DFT results

- Hf2PtGe2 [C2/m, #12]: SevenNet-0 (machine-learned potential) lowest zone-centre optic mode frequency (negative when imaginary) 45.12 cm⁻¹
- Zr3RhPd2Al3 [P-62m, #189]: DFT (PBEsol) lowest zone-centre optic mode frequency (negative when imaginary) 108.5 cm⁻¹
- Ca3ZrPd4 [P4/mmm, #123]: MACE-MPA-0 (machine-learned potential) lowest zone-centre optic mode frequency (negative when imaginary) 41.62 cm⁻¹
- Ta2VFe [Fm-3m]: DFT (PBEsol) lowest zone-centre optic mode frequency (negative when imaginary) 167.5 cm⁻¹
- ZrV2Te6 [C2/m, #12]: rVV10 lowest zone-centre optic mode frequency (negative when imaginary) 48.65 cm⁻¹
- TiRhCoZn [F-43m, #216]: DFT (PBEsol) lowest zone-centre optic mode frequency (negative when imaginary) 217.1 cm⁻¹
- Sr5N2Se2 [C2/m, #12]: DFT (PBEsol) lowest zone-centre optic mode frequency (negative when imaginary) 54.84 cm⁻¹
- SrAgAl2Si [Imm2, #44]: PET-MAD-S 1.6 (machine-learned potential) lowest zone-centre optic mode frequency (negative when imaginary) 68.57 cm⁻¹